First-principles data

Q: What does r2SCAN+rVV10 give for Pca2_1 Hf0.5Zr0.5O2:(Al,Ga) with 6.25% Al and 6.25% Ga on the cation sublattice and 3.12% charge-compensating V_O on the O sublattice (stress-free, Hf14Zr14Al2Ga2O62 SQS supercell, one configuration) (remark: not checked against measurements; the polar phase is strongly distorted)?
A: The average high-frequency dielectric constant ε∞ is 4.69.

Q: What does HSE06 give for the H_i-V_Ga complex in gallium(III) phosphide (GaP) (lowest-energy configuration for each charge state) (remark: not checked against measurements)?
A: The acceptor ionization energy (0/-) is 0.48 eV, the pressure coefficient of the (0/-1) transition level relative to the valence band maximum is -12 meV/GPa and the pressure derivative of the (0/-1) level depth below the conduction-band minimum is -8 meV/GPa.

Q: What does r2SCAN ΔSCF on r2SCAN+rVV10 geometries give for a C atom (bonded to 3 H and C) of intact adsorbed EtSH on pristine Rh(111) (surface coverage 1.01 nm⁻²) (remark: not checked against measurements; at best metastable, as a reacted form is lower)?
A: The initial-state part of the C 1s shift (relative to C bonded to 3 H and C in gaseous EtSH, after adding the adsorbate-free surface's work function) is 1.31 eV.

Q: What does PBE0-D3(BJ)/SMD//B3LYP-D4 with no outer waters give for the displacement of 2 H2O from [Ni(H2O)6]²⁺(aq) by C2H4NO2⁻(aq) to form [Ni(C2H4NO2)(H2O)4]⁺(aq) (ligand, in any protonation state: glycinate) (remark: the same calculation in ωB97M-V/SMD missed its lab check; the method's mean absolute error on like measurements is 8.8 log units)?
A: The log10 of the stability constant at 25 °C is 16.0.

Q: What does PBEsol ΔSCF on r2SCAN+rVV10 geometries give for a C atom (in C5H7O2; bonded to O and 2 C; one of 2 alike) of reacted acetylacetone (enol) (split into C5H7O2 (on Zn) and H (on O)) on hydroxylated wurtzite ZnO(0001) surface with 5.6 OH per nm² in bridge sites (surface coverage 0.92 nm⁻²) (remark: the slab has an unscreened polarization field; the slab's own field lowers the top's lines by roughly 0.2 eV against the substrate's; other products may be lower; less sure, as electrons probably drifted into a level that the hole pulls down)?
A: The C 1s XPS peak position on a binding-energy scale zeroed at the adsorbate-free surface's vacuum level and calibrated with one measured line is 290.33 eV.

Task: estimate the r2SCAN+rVV10 result for the etch step *AlF3 + HCl(g) → *AlF3-Cl + H (on 1 O) (HCl splitting its H-Cl bond) on fluorinated α-Al2O3(1-102), with 8.2 terminal F and 8.2 bridging F per nm² (lateral cell size: 1.22 nm²) (remark: the surface is metastable, as it has a lower form).
Answer: pre-reaction highest occupied energy level of the slab with respect to vacuum -11.29 eV and slab LUMO energy vs. vacuum before the reaction step -5.06 eV

Q: What does transition-state theory on rev-vdW-DF2//r2SCAN+rVV10 give for the reaction Ru(PhEt)(Et-chd) → Ru(PhEt)* + Et-chd* (Ru(PhEt)(Et-chd) = (1-ethyl-1,4-cyclohexadiene)(ethylbenzene)ruthenium) at a full inhibitor layer of butanethiol (bound by BuSH → C4H9S* + ½ H2; 5.6 per nm²) on bare TiN(100) (1.78 nm² cell, gas at 10 Pa) (remark: not checked against measurements; from a constrained structure, not a true saddle; its electronic state is in doubt; the final products' energy is unknown; the inhibitors move aside, over an unknown barrier; the reference layer relaxed to a lower form; with estimated vibrations)?
A: The log10(net TOF / s⁻¹) at 150 °C, without competing reactions is -102.0, the log10(net TOF / s⁻¹) at 250 °C, without competing reactions is -82.8 and the log10(net TOF / s⁻¹) at 350 °C, without competing reactions is -69.7.

Q: What does PBE0-D3(BJ) give for the gas-phase reaction Ca(iPr-amd)2 → Ca(iPr-amd) + iPr-amd (iPr-amd: N,N'-diisopropylacetamidinato)?
A: The length of the Ca-N bond to the dissociating ligand before dissociation is 2.322 angstrom, the total Wiberg-Mayer bond order to the dissociating ligand is 0.39, the QTAIM charge of the leaving ligand in the reactant is -0.80 e and the bond snapping energy (electronic, unrelaxed fragments) is 447 kJ/mol.

Task: estimate the r2SCAN + harmonic transition-state theory result for diffusion of interstitial carbon in platinum (Pt) [Fm-3m] (CH4/H2 atmosphere at 1 bar per gas, treated as a dilute solid solution with no compound precipitation) (remark: this method missed its lab check on diffusivities; run without spin, though r2SCAN would give the crystal moments).
Answer: base-10 logarithm of the permeability in atoms per meter per second at 100 °C -22.2, base-10 logarithm of the permeability in atoms per meter per second at 400 °C 0.1 and base-10 logarithm of the permeability in atoms per meter per second at 800 °C 10.7

Task: estimate the B3LYP-D4/C-PCM result for the second transition state in the aqueous oxidation of the Ge-H bond of GeH(GeH3)F-H (a cluster model of germanium) by H2O2 (3 further explicit waters, etchant at 1 mol/L, multistep oxidation; at this point: H-O forms, Ge-H breaks and O-O breaks).
Answer: d(Ge–H) for the bond to the leaving group 1.618 angstrom and absolute value of the imaginary frequency 742 cm-1

Q: What does LDA on r2SCAN+rVV10 geometries give for a free-standing (001) film of 4 cation layers cut from polar orthorhombic (Pca21) ZrO2 (polar axis c, with 2 H2O taken up on each face per 27 Å² cell, faces named by its polarization as cut) (remark: not checked against measurements)?
A: The ΔE_bulk of the parent phase relative to the m-phase (P21/c) is 40.1 meV per cation.

Q: What does ωB97M-V//ωB97X-D3(BJ) give for the gas-phase dissociation IrClBr → IrBr + Cl (remark: not checked against measurements)?
A: The ΔE_diss(0 K) is 3.87 eV.

In experiments on Pd2Si (P-62m), a = 6.49, c = 3.43 Å (C22).
Task: estimate the RPBE result for palladosilicide (palladium silicide).
Answer: unit cell dimension a 6.5682 angstrom and cell length c 3.5479 angstrom

Task: estimate the transition-state theory on r2SCAN+rVV10 result for the reaction [C2H5O]* + HfCp(NMe2)3 → NMe2* + [C2H5O]Hf(C5H5)(NMe2)2 (HfCp(NMe2)3 = (cyclopentadienyl)tris(dimethylamido)hafnium) at a full inhibitor layer of ethanol (bound by EtOH + OH* → C2H5O* + H2O; 5.9 per nm²), less one molecule per cell, on amorphous HfO2 with 6.7 OH per nm² (1.19 nm² cell, gas at 10 Pa) (remark: not checked against measurements; a higher saddle may lie on the way; from a constrained structure, not a true saddle; one patch of a glass that a learned potential made; the constraint may raise the top; with estimated vibrations).
Answer: log10 of the frequency factor for reaction of the adsorbed molecule in s⁻¹ at 250 °C 8.1 and log10[k(250 °C)/s⁻¹] for the adsorbed precursor state reacting -19.0

Task: estimate the r2SCAN molecular dynamics result for the recoil ejection of F from the surface of α-quartz SiO2(0001) with 9.7 F per nm² (PKA: outermost F with 1 F–Si bond to the surface, E_PKA = 8.681 eV, direction: outward normal, cell: 1.44 nm², temperature: 0 K, one trajectory).
Answer: maximum attractive force on the departing F atom 5.00 eV/Å, vertical distance risen by F at the point of strongest force 0.53 angstrom, ejection angle from the surface normal as the F clears the surface 29 deg, lateral kinetic energy of the F atom as it clears the surface 0.22 eV, lattice kinetic energy as the departing F atom clears the slab 0.42 eV and max atomic displacement (slab atoms, at the time of F escape) 0.58 angstrom

Q: What does transition-state theory on rev-vdW-DF2//r2SCAN+rVV10 give for butylphosphonic acid adsorbed on bare cubic TaN(100), distorted (1.54 nm² supercell, gas pressure 10 Pa) (remark: not checked against measurements; a structure isn't fully relaxed; its electronic state is in doubt; the adsorbed molecule has all but reacted; the ideal slab's distortion is peculiar to this cell)?
A: The log₁₀ of the equilibrium fractional surface coverage of the undissociated molecule at 250 °C, reactions excluded is 0.0.

Task: estimate the ωB97M(2)//PBE0-D3(BJ) result for the gas-phase reaction GeFCl3 → GeFCl2 + Cl.
Answer: BDE at 298 K 381.6 kJ/mol

Q: What does r2SCAN+rVV10 give for the band of the bend of CH bonded to three C (the lower in wavenumber of 2 such; 8 modes per cell) on diamond(100)-(2×1), with one H on each dimer atom (1.0 nm² cell) (remark: not checked against measurements; less sure, as it couples to atoms that were held)?
A: The surface-normal component of the infrared intensity per cell is 9.5 km/mol.

Task: estimate the r2SCAN+rVV10 result for (Ta, N) co-doped anatase TiO2 (1 Ta_Ti + 1 N_O in 16 f.u.) (lowest-energy configuration found, zero stress, space group Pm) (remark: not checked against measurements).
Answer: average bond length at the Ti sites 1.948 angstrom, smallest nearest-neighbor distance around Ti 1.889 angstrom, effective coordination number (ECoN) of Ti 5.9, largest deviation of Ti from its ideal lattice site 0.08 angstrom, average bond length at the Ta sites 1.981 angstrom and smallest nearest-neighbor distance around Ta 1.932 angstrom

Task: estimate the r2SCAN+rVV10//rev-vdW-DF2 result for the C2H5* + O* → CH3CH* + OH* step on the (0001) surface of Co (remark: the same calculation in rev-vdW-DF2 missed its lab check).
Answer: activation energy Ea (reference: reactants adsorbed separately) 1.24 eV

Task: estimate the HSE06-D3(BJ)//r2SCAN+rVV10 result for the reaction Al* + 3 F* + 2 SiBr4(g) → Al vacancy + AlFBr2(g) + 2 SiFBr3(g) at a top Al atom (originally bonded to 5 F) on amorphous-state AlF3 (in-plane supercell area: 1.39 nm2) (remark: r2SCAN+rVV10 missed its lab check on which materials etch; one site of one small amorphous model).
Answer: net reaction energy per atom removed 3.39 eV

Task: estimate the CCSD(T)//ωB97X-D3(BJ) result for gaseous GeH2(NH2)2 (name: diaminogermane) (remark: not checked against measurements).
Answer: vertical ionization energy 9.75 eV and AIE 8.78 eV

Q: What does RPBE + transition-state theory with a kT/h prefactor give for Si dangling bond back-bonded to two N and one O near the Si4O5N2/Si(001) interface (4.1 Å into the amorphous Si4O5N2 from interface 1, total charge 0, reaction: Si-F + H2O → Si-OH + HF) (remark: one path at one site in one model; an end point may not be fully relaxed; the path dips below its end; the products have a lower arrangement; not checked against measurements)?
A: The log10 of the ZPE-corrected reverse rate constant in s⁻¹ at 125 °C is 2.4 and the log10 of the ZPE-corrected reverse rate constant in s⁻¹ at 400 °C is 6.9.

Task: estimate the RPBE result for zirconium–aluminum divacancy in Zr3Al [Pm-3m] (remark: the same calculation in r2SCAN missed its lab check on diffusion in compounds).
Answer: E_f,eff (300 °C, stoichiometric composition) 3.94 eV